Computed values

At the PBEsol level, the Σ5 (110)/(7-10)[001] asymmetric tilt grain boundary in bcc W (remark: the same calculation in r2SCAN missed its lab check) shows a γGB of 2.751 J m-2. According to r2SCAN, the asymmetric 35.4° grain boundary (1 -4 1)/(-11 -4 5) (Σ27) in L12 Al3Lu (remark: not checked against measurements) has a γGB of 1.06 J m-2. According to PBEsol, fcc Ir [111]-tilt asymmetric GB (-1 5 -4)/(-1 2 -1) (19.1°) (remark: not checked against measurements) has a γGB of 2.14 J m-2. At the PBEsol level, the asymmetric 75° grain boundary (1 -4 2)/(-1 0 6) in L10 TiAl (remark: not checked against measurements; sensitive to the k-points) shows a γGB of 1.3 J m-2. At the RPBE level, a (133) twin in C54-type TiSi₂ (with a the shortest axis and c the longest) (remark: not checked against measurements) shows a γGB of 0.552 J m-2. According to RPBE, the asymmetric 52.2° grain boundary (3 -4 0)/(2 -11 10) (Σ75) in CsCl-type NiAl (remark: not checked against measurements; may depend on the cell's size) has a γGB of 1.08 J m-2. According to r2SCAN, the Σ5 (001) twist grain boundary in rock-salt MgO (remark: not checked against measurements) has a γGB of 1.830 J m-2 and a GB excess volume per unit area of 0.56 Å. According to HSE06, the Σ11 (332)[1-10] symmetric tilt grain boundary in diamond-cubic C (remark: not checked against measurements) has a γGB of 2.403 J m-2. According to PBEsol, the Σ7 (41-50)[0001] symmetric tilt grain boundary in hcp Ru (remark: the same calculation in r2SCAN missed its lab check) has a γGB of 2.178 J m-2. According to RPBE, the Σ9 (114)[1-10] symmetric tilt grain boundary in bcc Ta (remark: the same calculation in r2SCAN missed its lab check; may depend on the cell's size) has a γGB of 1.159 J m-2. According to r2SCAN, the C11b MoSi₂ (-3 0 1)/(-5 -1 8) 50° asymmetric grain boundary (remark: not checked against measurements) has a γGB of 2.33 J m-2. According to RPBE, a Σ99(771) symmetric tilt grain boundary with rotation axis [1-10] in fcc rhodium (remark: the same calculation in r2SCAN missed its lab check; a lower structure may exist; may depend on the cell's size) has a γGB of 1.021 J m-2. At the RPBE level, the asymmetric 50.1° grain boundary (2 -3 0)/(-2 8 -7) (Σ39) in CsCl-type RhAl (remark: not checked against measurements) shows a γGB of 1.47 J m-2. At the HSE06 level, the Σ65 (810)[001] symmetric tilt grain boundary in diamond-cubic Si (remark: not checked against measurements) shows a γGB of 0.713 J m-2. According to r2SCAN, the Σ5 (11 7 0)/(13 1 0)[001] asymmetric tilt grain boundary in bcc Mo (remark: this method missed its lab check) has a γGB of 2.088 J m-2 and an excess volume per area, ΔV/A of 0.25 Å. At the PBEsol level, the Σ83 (735)[11-2] symmetric tilt grain boundary in fcc Au (remark: the same calculation in r2SCAN missed its lab check) shows a γGB of 0.514 J m-2. According to PBEsol, fcc Cu [110]-tilt asymmetric GB (-1 1 0)/(0 0 -1) (90.0°) (remark: not checked against measurements) has a γGB of 0.71 J m-2. According to RPBE, the Σ7 (321)[-111] symmetric tilt grain boundary in rock-salt TiN (remark: not checked against measurements) has a γGB of 2.130 J m-2. At the RPBE level, the Sigma 17 (410)[001] symmetric tilt CSL boundary in niobium (BCC) (remark: the same calculation in r2SCAN missed its lab check; may depend on the cell's size) shows a γGB of 1.145 J m-2. At the RPBE level, the Σ5 (001) twist grain boundary in rock-salt HfN (remark: not checked against measurements) shows a γGB of 1.786 J m-2. At the r2SCAN level, the Σ13 (431)/[-111] symmetric tilt boundary in a bcc iron bicrystal (remark: this method missed its lab check; r2SCAN probably overstates its magnetism) shows a γGB of 1.300 J m-2 and a GB excess volume per unit area of 0.18 Å. At the RPBE level, the asymmetric 61.9° grain boundary (1 -5 5)/(-7 -1 1) (Σ17) in CsCl-type OsAl (remark: not checked against measurements) shows a γGB of 1.29 J m-2. At the RPBE level, the Σ73 (830)[001] symmetric tilt grain boundary in fcc Al (remark: the same calculation in r2SCAN missed its lab check) shows a γGB of 0.511 J m-2. At the r2SCAN level, the Σ29 (520)[001] symmetric tilt grain boundary in fluorite NiSi2 (remark: not checked against measurements; a lower structure may exist) shows a γGB of 1.045 J m-2 and an excess volume per area, ΔV/A of 0.40 Å.